{"formula": "β-Si3N4(0001) with 6.0 NH2/nm² and 6.0 NH/nm²", "case": "band of the rock of NH2 bonded to Si (2 modes per cell) at the reacting site before the step N-H* + SiMe3Cl → N-SiMe3* + HCl, simulation cell of 1.5 nm²", "xc": "PBEsol", "remark": "not checked against measurements; rough, from few k-points", "IR intensity per cell summed over both in-plane directions [km/mol]": 190}
{"formula": "clean Si0.75Ge0.25(001)-2×1", "case": "band of the bend of SiH bonded to Ge and two Si (2 modes per cell) at the reacting site after the step SiH4(g) → SiH3* + H* (at the two atoms of one dimer (bare Si and bare Si)), 2.4 nm² cell", "xc": "rev-vdW-DF2", "remark": "not checked against measurements; the product may have lower forms", "IR intensity per cell from the dynamic dipole normal to the surface [km/mol]": 0.2}
{"formula": "hydroxylated (001)-oriented monoclinic HfO2 surface with 7.6 × 10¹⁴ bridging OH/cm²", "case": "band of the O-H stretch of hydrogen-bonded OH bonded to two Hf (the lower in wavenumber of 2 such; one mode per cell) at the reacting site after the step O-H* + SiMe3(NMe2) → O-SiMe3* + HNMe2, simulation cell of 1.1 nm²", "xc": "PBEsol", "remark": "not checked against measurements; the product may have lower forms; rough, from few k-points", "IR intensity per cell summed over both in-plane directions [km/mol]": 2300}
{"formula": "clean Si(001)-(2×1) surface", "case": "band of the rock of BH2 bonded to Si (one mode per cell) at the reacting site after the step BH3(g) → BH2* + H* (at the two atoms of one dimer (bare Si and bare Si)), simulation cell of 2.4 nm²", "xc": "rev-vdW-DF2", "remark": "not checked against measurements; the product may have lower forms", "IR intensity per cell from the dynamic dipole normal to the surface [km/mol]": 0.0}
{"formula": "α-cristobalite SiO2(101) with 4.9 single silanols per nm²", "case": "band of the antisymmetric C-H stretch of CH3 bonded to Ga (4 modes per cell) at the reacting site after the step O-H* + GaMe3 → O-GaMe2* + CH4, 1.6 nm² cell", "xc": "PBEsol", "remark": "not checked against measurements; the product may have lower forms", "IR intensity per cell from the dynamic dipole normal to the surface [km/mol]": 5.4}
{"formula": "otherwise H-covered Ge(001)-2×1, with its top layer of Si", "case": "band of the wag of SiH2 bonded to two Ge (mixed with the bend of SiH bonded to Cl and two Ge; one mode per cell) at the reacting site before the step Cl* + H* → HCl(g) (with both atoms from the first of two neighbouring top atoms that aren't dimerised (SiH-Cl and SiH-H); each site atom also has an outer H), simulation cell of 2.6 nm²", "xc": "r²SCAN+rVV10", "remark": "not checked against measurements; this method's intensities are noisy on Si and Ge, and weak ones by twofold or more", "IR intensity per cell from the dynamic dipole normal to the surface [km/mol]": 0.0}